ωB97M-V//r2SCAN+rVV10 predicts that the reaction O-SiH2(NHtBu)* + OH → O-SiH2(OH)* + NHtBu (ligand's substitution by a radical; following O-H* + SiH2(NHtBu)2 → O-SiH2(NHtBu)* + tBuNH2; the grafted Si is bonded to one O of the surface) on hydroxylated α-cristobalite SiO2(101) with 4.9 single silanols per nm² (1.63 nm² surface cell) (remark: not checked against measurements; no saddle was found) has an overall activation energy, largest rise from any state to a later one, with desorption included of 0.87 eV.
RPBE on rescaled rev-vdW-DF2 geometries predicts that C in-diffusion at the ferromagnetic Co(0001) surface (C areal density 2.1 nm⁻², initial state: most stable surface site, final state: most stable subsurface site no deeper than 2.15 Å) (remark: the same calculation in rev-vdW-DF2 missed its lab check) has an overall ΔE‡ (no ZPE correction) of 1.06 eV.
r2SCAN+rVV10 on rescaled rev-vdW-DF2 geometries predicts that H diffusion into the Ru(10-10) surface (weakest-bound of 10 H adatoms per supercell (14.4 atoms/nm²), from its preferred subsurface site in the top 2.15 Å to its preferred site 2.15 to 4.3 Å below the surface, others still adsorbed) (remark: not checked against measurements) has an overall ΔE‡ (no ZPE correction) of 0.72 eV.
HSE06-D3(BJ)//r2SCAN+rVV10 gives the reaction O-H* + SiH2(NHtBu)2 → O-SiH2(NHtBu)* + tBuNH2 (first ligand exchange) on hydroxylated monoclinic-phase HfO2(-111) at 2.3 terminal plus 2.3 bridging OH per nm² (1.31 nm² supercell) (remark: r2SCAN+rVV10 missed its lab check on barriers; a more strongly bound state lies off this path; the gas binds more strongly elsewhere, from where a barrier would be higher; the path ends above the lowest product, and the step's own rise may be far lower; the saddle may be that of another motion) an overall activation energy (maximum energy increase from any state to any later state, including desorption) of 0.94 eV.
r2SCAN+rVV10 on rescaled rev-vdW-DF2 geometries predicts that O migration toward the interior of RuAl at its Al/Ru-terminated (110) facet (5.3 at./nm² of adsorbed O (4 per simulation cell), surface-to-subsurface migration of the weakest-bound atom between its most stable sites, final depth up to 2.15 Å, others as surface spectators) (remark: not checked against measurements; the slab may have a lower magnetic state) has an overall ΔE‡ (no ZPE correction) of 1.78 eV.
rev-vdW-DF2//r2SCAN+rVV10 gives the reaction O-H* + GeF4 → O-GeF3* + HF (first ligand exchange) on (0001) surface of α-Al2O3, hydroxylated with 15.3 bridging OH per nm² (1.37 nm² supercell) (remark: r2SCAN+rVV10 missed its lab check on barriers; the path ends above the lowest product, and the step's own rise may be far lower) an overall activation energy (maximum energy increase from any state to any later state, including desorption) of 1.07 eV.
BEEF-vdW on rescaled rev-vdW-DF2 geometries gives near-surface P diffusion into the Si-terminated NbSi2(10-12) slab (P areal density 1.0 nm⁻², initial state: most stable surface site, final state: most stable subsurface site no deeper than 2.15 Å) (remark: not checked against measurements; the saddle leads to a state with a displaced host atom) an overall ΔE‡ (no ZPE correction) of 3.67 eV.
RPBE on rescaled rev-vdW-DF2 geometries gives inward diffusion of O at the Sc-terminated ScSi(010) surface (axes c < a < b, the most weakly bound atom of an adsorbed layer of 5.2 O atoms/nm² (3 per cell), with the others left on the surface, from its most stable site up to 2.15 Å deep to that 2.15 to 4.3 Å deep) (remark: not checked against measurements; the saddle leads to a state with a displaced host atom) an overall ΔE‡ (no ZPE correction) of 0.80 eV.
rev-vdW-DF2//r2SCAN+rVV10 gives the etch step *AlF + *N + HF(g) + H2O(g) → *AlF-F + *N-H + H2O(g), where F is shared with Al (HF splitting its H-F bond over AlF and N, with H2O as the proton's relay) on F/H-terminated AlN(10-10) (one F per surface Al, one H per surface N) (0.93 nm² surface cell) (remark: not checked against measurements; a better way to the gas may need less) an overall activation energy (maximum energy rise from any state to any later state, desorption included) of 2.64 eV.
BEEF-vdW on rescaled rev-vdW-DF2 geometries gives outward diffusion of F at the W(100) surface (1.2 F atoms/nm², from its most stable site 2.15 to 4.3 Å deep to that up to 2.15 Å deep) (remark: not checked against measurements) an overall ΔE‡ (no ZPE correction) of 0.05 eV.
HSE06-D3(BJ)//r2SCAN+rVV10 gives the etch step *Zr + *OH + HF(g) + HF(g) → *Zr-F + HF(g) + H2O(g) (HF turning OH into H2O, with a second HF as the proton's relay) on hydroxylated monoclinic ZrO2(001), with 7.5 bridging OH per nm² (1.07 nm² cell) (remark: not checked against measurements; a better way to the gas may need less; no saddle was found; the barrier from the intact adsorbed state is unknown) an overall activation energy (maximum energy rise from any state to any later state, desorption included) of 1.83 eV.
rev-vdW-DF2//r2SCAN+rVV10 predicts that the reaction O-H* + SiH3(NiPr2) → O-SiH3* + HNiPr2 (first ligand exchange) on hydroxylated wurtzite ZnO(0001), with 5.6 bridging OH per nm² (1.08 nm² cell) (remark: r2SCAN+rVV10 missed its lab check on barriers; a barrierless path may exist; a higher saddle may lie on the way; other bonds change too; the path ends above the lowest product, and the step's own rise may be far lower; the polar slab has an unscreened field) has an overall activation energy, largest rise from any state to a later one, with desorption included of 1.05 eV.
BEEF-vdW on rescaled rev-vdW-DF2 geometries predicts that H in-diffusion at the ferromagnetic Ni(111) surface (10.5 at./nm² of adsorbed H (5 per simulation cell), surface-to-subsurface migration of the weakest-bound atom between its most stable sites, final depth up to 2.15 Å, others as surface spectators) (remark: not checked against measurements) has an overall ΔE‡ (no ZPE correction) of 0.78 eV.
rev-vdW-DF2 predicts that F penetration into stepped Rh(211) (F areal density 1.4 nm⁻², initial state: most stable surface site, final state: most stable subsurface site no deeper than 2.15 Å) (remark: not checked against measurements; the saddle leads to a state with a displaced host atom) has an overall ΔE‡ (no ZPE correction) of 4.23 eV, a shift in activation energy due to zero-point vibrations of -0.01 eV and a rate prefactor ν at 300 °C of 2.1e+12 s⁻¹.
rev-vdW-DF2//r2SCAN+rVV10 predicts that the etch step *Ti + *OH + HBr(g) → *Ti-Br + H2O(g) (HBr turning OH into H2O; once the site has reacted with 1 HBr) on bare anatase TiO2(101) (1.16 nm² cell) (remark: not checked against measurements; a higher saddle may lie on the way; includes a rearrangement after desorption; the barrier may be largely the molecule's release from another site) has an overall activation energy (maximum energy rise from any state to any later state, desorption included) of 0.72 eV.
r2SCAN+rVV10 on rescaled rev-vdW-DF2 geometries gives C diffusion into the Si-terminated MnP-type RhSi(011) surface (b shortest, c longest axis, 1.3 C atoms/nm², from the most stable site on top to the most stable one up to 2.15 Å below the surface) (remark: not checked against measurements; a lower route may have been missed) an overall ΔE‡ (no ZPE correction) of 1.82 eV.